formula & space group & method & result \\
\hline
CuCo$_{2}$Ti$_{3}$ & P$\bar{3}$m1, no. 164 & MS1 & DOS near E$_{F}$ (about ±0.2 eV) 0.563 states/eV per atom; electron spin polarization in an energy window around E$_{F}$ 23.82 %; maximum site-projected spin moment 1.478 μ_B \\
Pb$_{3}$CrSeTe$_{3}$ & R3m, no. 160 & PBEsol+SOC & DOS near E$_{F}$ (about ±0.2 eV) 0.424 states/eV per atom; maximum site-projected spin moment 3.632 μ_B; maximum absolute m$_{orb}$ over all atomic sites 0.026 μ_B \\